DFT results

formula  case  functional  remark  result
amorphous In-Ga-Zn oxide (In:Ga:Zn = 3:2:1)  O atom (bonded to 1 In and 2 Ga; 3.83 Å from the defect) at interstitial H (charge +1; as a hydroxyl; nearest metals Zn at 2.4 Å, In at 2.6 Å, Zn at 2.8 Å, Ga at 3.2 Å and Ga at 3.4 Å)  LAK on r2SCAN geometries  such values missed their lab check; a learned potential made the glass; the sign means little, as η is near 1  ¹⁷O QCC (C_Q) 3.99 MHz
amorphous In-Ga oxide (In:Ga = 2:1)  O atom (bonded to 2 In and 1 Ga; 3.78 Å from the defect) at an O vacancy (charge 0; the missing O was bonded to 3 In; nearest metals In at 1.7 Å, In at 2.0 Å, In at 2.2 Å, In at 3.2 Å and In at 3.3 Å)  r²SCAN  such values missed their lab check; a learned potential made the glass  ¹⁷O QCC (C_Q) 5.03 MHz; asymmetry parameter η of the electric field gradient tensor 0.39